Calculated properties

With r2SCAN+rVV10, we obtain for Tl₂Zn₃Cl₈ [C2/m, No. 12] an average Bader charge of Tl of 0.79 e, an average Bader charge of Zn of 1.19 e and an average Bader charge of Cl of -0.64 e.

With DFT (r2SCAN), we obtain for Ni2Pt [P-1] an average Bader charge of Ni of 0.25 e and an average Bader charge of Pt of -0.50 e.